First-principles data

## amorphous InGaZnO4 of low density (5.24 g/cm³), Zn atom (bonded to 4 O and 1 H; to 4 O without the defect; 1.76 Å from the defect) at an O vacancy holding two H (charge 0; as two H on metals; the missing O was bonded to 2 In and 2 Zn; nearest metals In at 1.9 Å, In at 2.2 Å, Zn at 2.3 Å, Zn at 2.3 Å and Ga at 3.4 Å)
r2SCAN results
remark: not checked against measurements; a learned potential made the glass; with the core hole its sign may differ
Zn 1s XPS binding energy shift (initial-state approximation) referenced to the mean of all Zn sites in the defect-free film: 0.60 eV
Zn 1s binding energy shift in the initial-state approximation, relative to the same atom without the defect: 0.45 eV